rev-vdW-DF2 predicts that Hf1 Se2 (No. 62) has a formation energy from the elements of -1.15 eV per atom.
MACE-MPA-0 (machine-learned potential) gives Os1 Pd6 Zn1 (No. 123) a formation energy from the elements of -0.04 eV per atom.
PBEsol predicts that Hg1 Mn3 S4 (No. 25) (remark: not the ground state) has a formation energy from the elements of -0.33 eV per atom.
r²SCAN gives Cr1 H6 La1 (No. 166) a formation energy from the elements of -0.31 eV per atom.
SevenNet-0 (machine-learned potential) predicts that Ba2 O9 Sr1 Ti3 (No. 6) has a formation energy from the elements of -3.15 eV per atom.
HSE06 predicts that Pb5HgSe3Te3 (P3m1) has a formation energy from the elements of -0.43 eV per atom.
PBEsol predicts that Au2 Cd1 Ge1 Te4 (No. 121) has a formation energy from the elements of -0.05 eV per atom.
SOGGA predicts that Cd1 Hg1 Pb2 Sn4 Te8 (No. 69) has a formation energy from the elements of -0.26 eV per atom.
r²SCAN predicts that P2 Te3 (No. 12) (remark: doubtful: it includes the strain energy of another functional's geometry) has a formation energy from the elements of 0.20 eV per atom.
MACE-MPA-0 (machine-learned potential) gives Mg2AsBiO6 (R3) a formation energy from the elements of -1.94 eV per atom.
SevenNet-l3i5 (machine-learned potential) gives Ag3 Cl7 Hf1 (No. 8) (remark: doubtful: it relaxed to a cell whose proportions differ from the given one's by over 8%) a formation energy from the elements of -1.10 eV per atom.
PBEsol gives Cd1 Hf2 Mo1 (No. 123) a formation energy from the elements of -0.13 eV per atom.
MACE-MPA-0+D3(BJ) (machine-learned potential) gives Ba1 Br1 O6 Rh1 (No. 149) a formation energy from the elements of -1.03 eV per atom.
r²SCAN gives RhNiAgIn3 (Amm2) a formation energy from the elements of -0.17 eV per atom.
HSE06 gives Ag7 In3 (No. 12) a formation energy from the elements of -0.06 eV per atom.
PBEsol predicts that Ge2 Si3 Sn1 (No. 119) has a formation energy from the elements of 0.06 eV per atom.
rVV10 gives Ru1 V2 (No. 164) (remark: doubtful: it includes the strain energy of another functional's geometry) a formation energy from the elements of -0.29 eV per atom.
r²SCAN gives Ga6 Hf10 N1 (No. 162) a formation energy from the elements of -0.74 eV per atom.
HSE06 predicts that Al3 As4 B2 Sb1 (No. 8) (remark: doubtful: it includes the strain energy of another functional's geometry) has a formation energy from the elements of -0.22 eV per atom.
HSE06 gives Cu1 S1 Sc1 Se1 (No. 12) a formation energy from the elements of -1.42 eV per atom.
r²SCAN+D3(BJ) predicts that C10H10Cl4N2Pt (No. 12) has a formation energy from the elements of -0.26 eV per atom.
PBEsol predicts that HfZrTiN2 (Cm) has a formation energy from the elements of -1.63 eV per atom.
PBEsol gives Nb1 Pt1 (No. 129) a formation energy from the elements of -0.55 eV per atom.
AM05 predicts that Al1 Cu1 Ti2 (No. 11) (remark: doubtful: it includes the strain energy of another functional's geometry) has a formation energy from the elements of -0.20 eV per atom.